Simulation summary

[GGA-PBEsol] trigonal TiSiC2 (P3m1, #156): volume = 11.5 Å³ per atom